When wurtzite AlN with Zn on 8.33% of the cation sites and O on 8.33% of the anion sites (zero stress, single Al₄₄Zn₄N₄₄O₄ SQS, lowest-energy unconstrained switching path found, 48 f.u. reversed) is calculated with r²SCAN+rVV10 (remark: not checked against measurements), the activation barrier for ferroelectric switching is 89.5 meV per formula unit.
We ran GGA-PBEsol on wz-GaN with a cation-site Y concentration of 16.7% ((0001) epitaxial film, +1% biaxial strain, alloy modeled by one Ga₄₀Y₈N₄₈ SQS, polarization reversal of 48 formula units along the lowest path found without constraints) (remark: not checked against measurements) and found that its activation barrier for ferroelectric switching is 81.7 meV per formula unit.
We ran GGA-PBEsol on polar orthorhombic (Pca21) HfO2 with Y on 12.5% of the cation sites, Ge on 6.25% of the cation sites and compensating vacancies on 3.12% of the O sites (stress-free, one quasi-random Hf26Y4Ge2O62 cell, lowest unconstrained path found for polarization reversal in 32 formula units) (remark: not checked against measurements) and found that its activation barrier for ferroelectric switching is 19.9 meV per formula unit.
When wz-AlN with a cation-site Ga concentration of 16.7% (zero stress, single Al₄₀Ga₈N₄₈ SQS, lowest-energy unconstrained switching path found, 48 f.u. reversed) is calculated with HSE06 on r²SCAN+rVV10 geometries (remark: not checked against measurements), the activation barrier for ferroelectric switching is 93.2 meV per formula unit.
When wurtzite AlN with In on 8.33% of the cation sites ((0001) film at -1% biaxial strain, one quasi-random Al44In4N48 cell, uniform polarization reversal through the layered hexagonal structure) is calculated with r²SCAN+rVV10 (remark: not checked against measurements), the activation barrier for ferroelectric switching is 554.3 meV per formula unit, the total energy change on polarization reversal with the dopant configuration frozen is 0.1 meV per formula unit and the spontaneous polarization Ps (half the switched charge along c) is 137.3 μC/cm2.
We ran r²SCAN+rVV10 on (Sr, Sn)-codoped w-AlN with Sr on 4.17% and Sn on 4.17% of cation sites (no applied stress, one quasirandom Al₄₄Sr₂Sn₂N₄₈ supercell, single-domain homogeneous reversal by way of the h-BN-type structure) (remark: not checked against measurements) and found that its activation barrier for ferroelectric switching is 270.1 meV per formula unit, its total energy change on polarization reversal with the dopant configuration frozen is 7.9 meV per formula unit and its spontaneous polarization Ps (half the switched charge along c) is 130.3 μC/cm2.
When polar o-ZrO₂ with 12.5% of the cations replaced by Cr and 3.12% of the O sites left vacant as compensation (at zero stress, one Zr₂₈Cr₄O₆₂ SQS realization, spatially uniform switching, roles of polar and spacer layers exchanged) is calculated with LDA (remark: not checked against measurements), the activation barrier for ferroelectric switching is 63.1 meV per formula unit, the total energy change on polarization reversal with the dopant configuration frozen is 39.0 meV per formula unit and the spontaneous polarization Ps (half the switched charge along c) is 44.9 μC/cm2.
We ran LDA on (Mg, Nb)-codoped w-GaN with Mg on 16.7% and Nb on 8.33% of cation sites (no applied stress, one quasirandom Ga₃₆Mg₈Nb₄N₄₈ supercell, single-domain homogeneous reversal by way of the h-BN-type structure) (remark: not checked against measurements) and found that its activation barrier for ferroelectric switching is 302.4 meV per formula unit, its total energy change on polarization reversal with the dopant configuration frozen is 4.5 meV per formula unit and its spontaneous polarization Ps (half the switched charge along c) is 131.0 μC/cm2.